First-principles data

Formula; Symmetry; System; Method; Remark; Result; measured
ordered Mg2.5Zn0.5In; I4/mmm; -; r2SCAN meta-GGA; -; "reflectance (450 nm) 87 %; reflectance (550 nm) 88 %; reflectance (633 nm) 88 %; reflectance (650 nm) 88 %"; -
NiS8Ti4; R-3m; -; r2SCAN meta-GGA; -; site moments (Ni) 1.29 μB; -
ThH2S; Pmmn; -; r2SCAN shifted to the HSE06 gap; -; "refractive index at 589 nm (along a) 2.93; refractive index at 589 nm (along b) 2.93; refractive index at 589 nm (along c) 2.98"; -
GeLiSe2; P-1; -; r2SCAN meta-GGA; -; "shear modulus 12.4 GPa; Young's modulus 31.4 GPa; Poisson ratio 0.26; density 4.14 g/cm³; hydrostatic bulk modulus 20.6 GPa; universal anisotropy index 1.7"; GeLiSe2 (triclinic): density 4.255 g/cm³ (calculated from lattice parameters, X-ray)
Tl2Cu2TiS4; P42/mcm; -; r2SCAN meta-GGA; -; volume 22.2 Å³/atom; -
C12H22N2O2S2; P-1; -; r2SCAN+rVV10; -; "electrons per atom (filled shells, C 2p) 2.8; band centre from the valence band top (filled shells, C 2p) -5.55 eV; electrons per atom (filled shells, H 1s) 0.7; band centre from the valence band top (filled shells, H 1s) -5.61 eV; electrons per atom (filled shells, O 2p) 4.7; band centre from the valence band top (filled shells, O 2p) -3.30 eV"; -
MgRuTaO6; P42nm; -; r2SCAN meta-GGA; -; "quadrupole coupling size (Ru) 7.81 MHz; highest NQR line (Ru) 2.30 MHz; field gradient Vzz (Ta) -8.06 ×10²¹ V/m²; field gradient's asymmetry (Ta) 0.57; quadrupole coupling size (Ta) 618 MHz; highest NQR line (Ta) 128 MHz"; -
Mn5ScV4; P4/mmm; -; r2SCAN meta-GGA; -; "field gradient Vzz (Sc) -3.33 ×10²¹ V/m²; field gradient's asymmetry (Sc) 0.00; quadrupole coupling size (Sc) 17.7 MHz; highest NQR line (Sc) 3.79 MHz"; -
AlInMnS4; Imma; -; HSE06 hybrid DFT; -; calculated band gap 1.33 eV; -
Fe3Ni; Cmmm; -; r2SCAN meta-GGA; -; "elastic constant (C44) 43.3 GPa; elastic constant (C55) 128 GPa; elastic constant (C66) 128 GPa"; -
MgMn3Se4; Pmn2_1; -; HSE06 hybrid DFT; -; calculated band gap 3.18 eV; -
Ba5Pt2Zn5; C2/m; -; r2SCAN meta-GGA; -; "electrons per atom (filled shells, Ba 5p) 6.0; band centre from the Fermi level (filled shells, Ba 5p) -14.11 eV; electrons per atom (filled shells, Pt 5d) 9.5; band centre from the Fermi level (filled shells, Pt 5d) -3.02 eV; electrons per atom (filled shells, Zn 3d) 10; band centre from the Fermi level (filled shells, Zn 3d) -7.42 eV"; -
SbSn3Y2; I4_1/amd; 119Sn Mössbauer spectroscopy; r2SCAN meta-GGA; -; mean isomer shift against CaSnO3 or SnO2 2.19 mm/s; -
NiRhCu14; Amm2; -; r2SCAN meta-GGA; -; "mean Bader basin volume (Ni) 11.3 Å³; mean Bader basin volume (Rh) 15.2 Å³; mean Bader basin volume (Cu) 11.3 Å³"; -
RhSi3Sr; I4mm; -; r2SCAN meta-GGA; -; "permittivity at 633 nm (ε1) -10; permittivity at 633 nm (ε2) 12"; -
MnNa2Se4U; P2/m; -; r2SCAN meta-GGA; -; hole mass (along b) 0.64 m_e; -
CuDyGe; P6_3mc; -; r2SCAN meta-GGA; -; resistivity times mean free path along worst axis 112 ×10⁻¹⁶ Ω m²; -
BiC2NaO6; C2/c; -; r2SCAN with spin–orbit coupling; -; "valence spin splitting 0.00 meV; valence spin splitting coefficient α 0.00 eV Å; conduction spin splitting 0.00 meV; conduction spin splitting coefficient α 0.00 eV Å"; -
ordered Mg0.5Cd0.5S; C2/m; -; r2SCAN meta-GGA; -; "mean Bader charge (Mg) 1.70 e; mean Bader charge (Cd) 0.99 e; mean Bader charge (S) -1.34 e"; -
Al3Hf2Mg; P6_3/mmc; -; r2SCAN meta-GGA; -; "elastic constant (C11) 223 GPa; elastic constant (C12) 41.5 GPa; elastic constant (C13) 65.6 GPa; elastic constant (C33) 212 GPa; elastic constant (C44) 76.8 GPa"; -
Ni3AuZn2; P4/mmm; -; r2SCAN meta-GGA; -; "mean Bader basin volume (Ni) 11.5 Å³; mean Bader basin volume (Au) 17.2 Å³; mean Bader basin volume (Zn) 11.1 Å³"; -
Ac2PbS8Si2; Cc; -; r2SCAN+rVV10; -; "mean Bader charge (Pb) 1.18 e; mean Bader charge (Ac) 2.13 e; mean Bader charge (Si) 2.70 e; mean Bader charge (S) -1.36 e"; -
CaHf2Pt2; I4/mmm; -; r2SCAN meta-GGA; -; "elastic constant (C11) 191 GPa; elastic constant (C12) 80.1 GPa; elastic constant (C13) 92.2 GPa; elastic constant (C33) 156 GPa; elastic constant (C44) 33.9 GPa; elastic constant (C66) 55.7 GPa"; -
BrHoI2; C2/m; -; HSE06 hybrid DFT; 4f levels left out; calculated band gap 3.70 eV; -
HfRhY; Imma; -; r2SCAN meta-GGA; -; "mean Bader basin volume (Y) 16.6 Å³; mean Bader basin volume (Hf) 20.0 Å³; mean Bader basin volume (Rh) 27.0 Å³"; -
Dy4Zn5Ge6; Cmc21; -; r2SCAN meta-GGA; -; "states at the Fermi level per eV per atom of its element (Dy 5d) 0.11; states at the Fermi level per eV per atom of its element (Zn 3d) 0.004; states at the Fermi level per eV per atom of its element (Ge 4s) 0.007; states at the Fermi level per eV per atom of its element (Ge 4p) 0.083"; -
Ga3La2Pt4Y; P-4m2; -; r2SCAN meta-GGA; -; "interband ε2 (0.5 eV) 62; interband ε2 (0.75 eV) 44; interband ε2 (1 eV) 27; interband ε2 (1.25 eV) 30; interband ε2 (1.5 eV) 17; interband ε2 (2 eV) 14"; -
Cl2FKMg; P4/mmm; -; r2SCAN meta-GGA; -; distance to the next valence band 0.15 eV; -
Ba6In2OPt; Fm-3m; -; r2SCAN meta-GGA; -; "unscreened plasma energy of free electrons 2.07 eV; lowest plasmon 8.55 eV; sunlight absorbed by an opaque piece 57 %; daylight through a 10 nm film 52 %; mean interband ε2 from 800 to 2500 nm 19"; -
K3Rh2Cl9; P63/mmc; -; r2SCAN+rVV10; -; electron effective mass 1.50 m_e; -
CsCl2; I4/mmm; -; r2SCAN+rVV10 shifted to the HSE06 gap; -; "refractive index at 589 nm (across c) 1.58; refractive index at 589 nm (along c) 2.88"; -
Ba2O4V; Pnma; -; r2SCAN+U; -; density 5.39 g/cm³; -